Simulation summary

Crystal & Symmetry & System & Theory & Result \\
\hline
lithium niobium oxide (Li$_2$Nb$_4$O$_{11}$) & C2/c, no. 15 & n-type conduction & HSE06 with spin–orbit coupling & Seebeck coefficient at 600 K and a carrier concentration of 1e+18 cm⁻³ -702 μV K⁻¹; Seebeck coefficient at 600 K and a carrier concentration of 1e+19 cm⁻³ -503 μV K⁻¹; Seebeck coefficient at 600 K and a carrier concentration of 1e+20 cm⁻³ -306 μV K⁻¹; Seebeck coefficient at 600 K and a carrier concentration of 1e+21 cm⁻³ -113 μV K⁻¹ \\
bismuth ruthenium sulfide (BiRuS) & P2$_1$/c, no. 14 & - & r²SCAN & thermal expansion contribution to the band gap temperature coefficient at 300 K -0.05 meV/K; ΔE$_g$ from zero-point lattice expansion -8 meV; ΔE$_g$(300 K) from thermal expansion (incl. zero-point) -18 meV \\